gaseous Sc(vinyl)3⁻, doublet, rearranged, anion of: trivinylscandium; ωB97X-D3(BJ); shortest Sc-C distance 2.243 Å
(0001) face of β-Si3N4 bearing 6.0 NH2 and 6.0 NH per 100 Å², reaction N-H* + SiH3Cl → N-SiH3* + HCl (first ligand exchange), simulation box cross-sectional area: 1.50 nm2; transition-state theory on HSE06-D3(BJ)//r2SCAN+rVV10 with a CCSD(T) cluster correction (remark: r2SCAN+rVV10 missed its lab check on barriers); log10 of the rate of crossing the barrier in s⁻¹ (from the gas at 1 Torr, per free site, 100 °C) -0.7; log10 of the rate of crossing the barrier in s⁻¹ (from the gas at 1 Torr, per free site, 200 °C) -0.4; log10 of the rate of crossing the barrier in s⁻¹ (from the gas at 1 Torr, per free site, 300 °C) -0.1; log10 of the rate of crossing the barrier in s⁻¹ (from the gas at 1 Torr, per free site, 400 °C) 0.1
amorphous In-Ga-Zn oxide (In:Ga:Zn = 3:2:1), Zn atom (bonded to 5 O; 3.55 Å from the defect) at an O vacancy (charge 0; the missing O was bonded to 1 In and 2 Ga; nearest metals Ga at 1.5 Å, Ga at 1.7 Å, In at 2.7 Å, Ga at 3.3 Å and Zn at 3.6 Å); r²SCAN (remark: not checked against measurements; a learned potential made the glass; with the core hole its sign may differ); initial-state Zn 1s binding-energy shift (relative to its element's mean in the defect-free film) 0.26 eV; initial-state Zn 1s binding-energy shift (relative to the same atom without the defect) 0.08 eV
rock salt Al0.75Sc0.25N with Mg on 8.33% of the cation sites and Si on 8.33% of the cation sites, stress-free, one quasi-random Al28Sc12Si4Mg4N48 cell; HSE06 on r2SCAN+rVV10 geometries (remark: this method missed its lab check); theoretical band gap (counting any defect levels) 2.95 eV
F-43m AlAs host with tellurium incorporated at 3.12% of the arsenic lattice positions (6.8×10²⁰ cm⁻³), regular array of uncharged dopant atoms, r2SCAN-optimized cell of the undoped host, site point group -43m; r²SCAN (remark: not checked against measurements); mean nearest-neighbor distance of Te 2.688 Å; displacement of Te from the lattice site 0.00 Å; mean nearest-neighbor distance of the replaced atom in the undoped host 2.459 Å
H_i point defect near the interface of a-Y2O3 on a-SiO2, amorphous SiO2 layer, 2.0 Å away from interface 1, bonded to 1 oxygen when the charge is +1 and to 1 silicon when it is -1, Fermi level at the top of the valence band of amorphous Y2O3, with respect to H2 molecules; r²SCAN (remark: one site in one model; includes a wider rearrangement of the stack; not converged with the cell's size; not checked against measurements); formation energy (charge -1) 2.46 eV
amorphous In-Ga-Zn oxide (In:Ga:Zn = 5:1:6), O atom (bonded to 3 In and 1 Zn at 2.12 to 2.20 Å), defect-free, quenched sample 5; r²SCAN (remark: such values missed their lab check; a learned potential made the glass); quadrupole coupling C_Q of ¹⁷O 4.10 MHz; field-gradient asymmetry η 0.45
In on As's site near the interface of HfO2 on In-terminated InAs(001), 5.0 Å into the InAs from interface 2, the lower cation-terminated (001) face of InAs against HfO2, at a site bonded to 4 In, Fermi level at the VBM of InAs, against tetragonal In and grey As; HISS (remark: one site in one model; includes a wider rearrangement of the stack; its depth differs with its charge; a hybrid's energy for a metal is a doubtful reference; not checked against measurements); formation energy (charge +4) 2.30 eV
ordered GeSe0.75S0.25 (space group P-1, No. 2), P_Se center, ordered alloy, Wyckoff position 2i, CN = 3 (Ge), d_avg = 2.56 Å, Δμ = 0 relative to the pure elements; HSE06 (remark: not checked against measurements); formation energy with Fermi level in mid gap 0.87 eV; most stable charge with Fermi level in mid gap -1 e; formation energy with Fermi level at valence band top (charge +1) 1.47 eV; formation energy with Fermi level at valence band top (charge -1) 1.60 eV
gas-phase reaction HfCpCl3 + Si(NH2)(OSiH3)3 → Hf(NHSi(OSiH3)3)CpCl2 + HCl, second reactant: a molecular model of an amino group on oxide; surface modeled: silicon oxynitride; r2SCAN-D4//ωB97X-D3(BJ) (remark: not checked against measurements; the new group bends back onto the metal, which a surface may not allow); reaction enthalpy at 298 K 55.1 kJ/mol
Zn at the Cu(111)/B1-TaN(111) CSL interface (Ta termination), areal solute density 1/0.72 nm⁻², commensurate 13:9 surface cells, θ = 13.9°, ε(TaN) = -2.3%, -2.3%; r²SCAN (remark: not checked against measurements; an idealized interface, with no sites tried inside the TaN; the partner has distorted; the conductor would break within itself first); free-surface segregation energy from a substitutional site in bulk Cu (negative if bound) (solute on the TaN fracture surface) -0.28 eV
BN (space group F-43m, No. 216), nearest-neighbor V_B–H_i pair, charge -1, spin 1/2, about Cs symmetry, nucleus: B with 4 N at 1.52 to 1.58 Å, 1.52 Å from the atom with the most spin; HSE06; quadrupole coupling eQVzz/h of ¹¹B 0.44 MHz; field-gradient asymmetry η 0.49; net spin on the atom (in its Voronoi cell) -0.009 electrons; net s spin on the atom (in its PAW sphere) -0.004 electrons; net p spin on the atom (in its PAW sphere) -0.014 electrons
Si(111) with an on-top H monolayer (one per top Si) in which I replaces H at an areal density of 5.2 nm⁻², recoil ejection of SiI from the surface, center-of-mass impulse on SiI along the outward normal, with its Si atom 2.45 Å below the highest atom and 3 Si-Si bonds to the substrate, cell area 1.15 nm², T = 0 K; HSE06 on r2SCAN geometries (remark: the same calculation in r2SCAN missed its lab check on differences between elements' cohesive energies); frozen-atom removal energy (to take neutral SiI far away with every atom frozen) 6.08 eV
GaN, nearest-neighbor P_N–Be_i pair, charge +2, atom: Be with 3 N at 1.70 Å and 6 Ga at 2.27 to 2.59 Å, part of the defect; r²SCAN; Bader charge of Be (ground state) 1.69 e
fluorite CeO₂, substitutional bismuth on the cerium site; DD-RSH-CAM (remark: a charge may not be stable; this method missed its lab check on levels); emission width at 300 K (electron capture at charge 0) 0.64 eV
gaseous Ge(OEt)4, name: tetraethoxygermane; binary-encounter-Bethe (BEB) theory on G0W0 levels//ωB97X-D3(BJ) (remark: not checked against measurements); electron energy at the peak of the ionization cross section 79 eV